r2SCAN+rVV10 run on initially clean hexagonal La₂O₃(0001) slab in which 5.8 O nm⁻² have each been replaced by 2 F, reaction O(surface) + F2(g) → 2 F(surface) + 1/2 O2(g), in-plane supercell area: 1.20 nm2 (remark: not checked against measurements; a rebuilt layer, which a real surface needn't reach; the slab may be too thin) finished: mean energy of reaction for building up this coverage from zero = -6.54 eV
r2SCAN+rVV10 run on NbN (100) surface, bare before adsorption, with 7.7 × 10¹⁴ H atoms/cm² adsorbed, reaction H(g) → H(surface), in-plane supercell area: 0.78 nm2 (remark: not checked against measurements; a rebuilt layer, which a real surface needn't reach) finished: mean energy of reaction for building up this coverage from zero = -2.43 eV
r2SCAN+rVV10 run on Cl/CoSi₂(111) (Si-Co-Si trilayer termination) at 8.2 Cl nm⁻², from the clean surface, reaction Cl(g) → Cl(surface), in-plane supercell area: 1.10 nm2 (remark: not checked against measurements) finished: mean energy of reaction for building up this coverage from zero = -3.68 eV
rev-vdW-DF2//r2SCAN+rVV10 run on W(110) surface carrying 3.5 adsorbed bromine atoms per nm², with no termination before adsorption, reaction Br(g) → Br(surface), in-plane supercell area: 0.85 nm2 (remark: r2SCAN+rVV10 missed its lab check) finished: mean energy of reaction for building up this coverage from zero = -3.88 eV
r2SCAN+rVV10 run on initially clean Cu₂O(111) with 0.8 nm⁻² of O replaced, each by 2 Cl, reaction O(surface) + Cl2(g) → 2 Cl(surface) + 1/2 O2(g), in-plane supercell area: 1.24 nm2 (remark: not checked against measurements; a rebuilt layer, which a real surface needn't reach; its electronic state is in doubt) finished: mean energy of reaction for building up this coverage from zero = -2.66 eV
r2SCAN+rVV10 run on GaN(10-10), with one F on each top Ga and one H on each top N, after replacing 3.0 N per nm² by 3 F each, reaction N(surface) + 3 HF(g) → 3 F(surface) + NH3(g), 0.99 nm² cell (remark: not checked against measurements; a rebuilt layer, which a real surface needn't reach) finished: mean energy of reaction for building up this coverage from zero = -1.77 eV, mean ΔE_rxn from 2.0 nm⁻² up to this coverage = -2.13 eV
r2SCAN+rVV10 run on diamond(111), with one H on each top C atom, after adsorbing 1.1 O per nm², reaction O(g) → O(surface), in-plane supercell area: 0.88 nm2 (remark: this method missed its lab check on metals) finished: mean energy of reaction for building up this coverage from zero = -4.49 eV
rev-vdW-DF2//r2SCAN+rVV10 run on hydroxylated monoclinic ZrO₂(001), with 7.5 bridging OH per nm², after replacing 0.9 OH per nm² by Cl, reaction OH(surface) + HCl(g) → Cl(surface) + H2O(g), in-plane supercell area: 1.07 nm2 (remark: not checked against measurements) finished: mean energy of reaction for building up this coverage from zero = 0.00 eV